DFT results

SG4 run on cubic Ti3InN in Pm-3m, #221, +4.5% uniaxial deformation along [001] finished: stress along the uniaxial loading direction (positive for tension) = 3.290 GPa
r2SCAN meta-GGA run on rhombohedral Ra2LaSbO6 in R-3, #148, +1.5% strain along [11-20], no Poisson relaxation (remark: doubtful) finished: stress along the uniaxial loading direction (positive for tension) = 2.977 GPa